{"compound": "ZrHfO₄", "space_group": "Pc", "system": "manganese substituting for hafnium, polar orthorhombic phase, Hf and Zr in alternate (001) planes, charge 0, spin 3/2, about C1 symmetry, nucleus: Zr with 7 O at 2.03 to 2.31 Å, 3.38 Å from the atom with the most spin", "method": "PBEsol on HSE06 geometries", "remark": "hardly checked against measurements for such a metal; the isotropic part lacks core polarization", "Zr-91 spin-dipolar hyperfine constant A_dip (A∥ = A_iso + 2A_dip) [MHz]": -0.44}
{"compound": "monoclinic ZrO₂", "space_group": "P2₁/c", "system": "complex of hafnium substituting for zirconium and fluorine substituting for oxygen, charge 0, spin 1/2, on the O site with 3 Zr at a mean 2.09 Å, about C1 symmetry, nucleus: Zr with 6 O at 2.12 to 2.26 Å and 1 F at 2.23 Å, with the most spin", "method": "hybrid DFT (HSE06)", "remark": "hardly checked against measurements for such a metal; the orbital term is left out, and may be large; the isotropic part lacks core polarization", "Zr-91 spin-dipolar hyperfine constant A_dip (A∥ = A_iso + 2A_dip) [MHz]": -12.9}